Simulation summary

Mg3BN3 in P63/m by HSE06 → calculated electronic band gap 3.23 eV
Rb2CsBN2 in I4/mmm by HSE06 → calculated E_g^dir 2.68 eV
Hf2Li in P-3m1 by r2SCAN+rVV10 → density ρ 9.18 g/cc, decomposition energy (negative if stable) 40 meV atom⁻¹, cohesive energy 4.96 eV atom⁻¹, Fermi-level density of states 0.58 per eV per atom
Cd2Ni4Tb3 in Amm2 by r2SCAN → formation energy per atom -0.34 eV atom⁻¹
SnO co-doped with 10^20 cm⁻³ Na and 10^19.4 cm⁻³ Pb and grown at 300 °C with an anion share of 1 by VASP (PBEsol with hybrid band edges) (remark: in holes, at the solubility limit) → log10 of the doping limit per cubic centimeter 17.48
Sn dopant in Al30Ga14In4N48 under an applied strain of −1% by HSE (32% exact exchange) → ΔE vs. unstrained binaries 63 meV per cation
GaBiSr2O6 in I4/m by r2SCAN → density ρ 7.02 g/cc, decomposition energy (negative if stable) 22 meV atom⁻¹, cohesive energy 4.76 eV atom⁻¹
Zn2La in Imma by r2SCAN → magnetic moment per atom 0.00 μB per atom
Mg2Ba in P63/mmc by r2SCAN → formation energy per atom -0.10 eV atom⁻¹; vs experiment: formation enthalpy = -0.022 eV/atom (Laves phase)
AuBa in Cmcm by PBE → density ρ 8.06 g/cc, decomposition energy (negative if stable) 5 meV atom⁻¹, cohesive energy 3.21 eV atom⁻¹, Fermi-level density of states 0.73 per eV per atom
Mg2BaSi2 in I4/mmm by r2SCAN → calculated electronic band gap 0.00 eV
CuI–CuBr alloy (25% CuBr) doped with Li to 10^18.3 cm⁻³ and grown at 225 °C at anion share 0.7 by VASP (PBEsol with hybrid band edges) → common logarithm of the number of holes per cubic centimeter 18.30, log₁₀(compensating charge density/cm⁻³) 17.39
RhCoO3 in Pna21 by r2SCAN → G 142 GPa, elastic modulus (E) 362 GPa
(100) La3Ba surface in Pm-3m by PBE → surface energy per unit area 0.54 J/m²
Pt(111) surface under −2% strain at 150 °C by our DFT code (PBE) → d-band centre (ε_d) -2.34 eV, minimum site-exchange energy with the second layer 0.00 eV, ν(M–CO) of atop CO 509 cm⁻¹, temperature of desorption 471 K, CO surface coverage 0.68 ML
Nd2NiPd in Pnma by r2SCAN → volume 23.1 Å3/atom
ReWScO8 in P3m1 by r2SCAN → hole effective mass in the heaviest direction 10.48 m_e, energy separation between the highest and second-highest valence bands at the VBM k-point 0.15 eV, minimum energy separation to the next conduction band for states near the CBM 0.00 eV, minimum energy spacing between the highest and second-highest valence bands near the band edge 0.00 eV
(10-13) HgCl2 surface in P-3m1 by rev-vdW-DF2 → surface energy per unit area 0.20 J/m²
(001) GaTh2As surface in P4/mmm by RPBE → N adsorption energy (RPBE) -1.18 eV
AgCs2SbF6 in R3m by HSE06 → calculated E_g^dir 4.59 eV
YKSiS4 in P21 by PBEsol ΔSCF → Stokes shift ΔS for Ce³⁺ ions 0.34 eV
ErTl3Br6 in C2 by r2SCAN+rVV10 (remark: 4f levels left out) → calculated electronic band gap 3.40 eV
(100) NpAs surface in Fm-3m by RPBE → ΔE_ads of undissociated H2 at the RPBE level -0.32 eV
PtLi2H6 in Fm-3m by r2SCAN → density ρ 4.77 g/cc, decomposition energy (negative if stable) -52 meV atom⁻¹, cohesive energy 2.96 eV atom⁻¹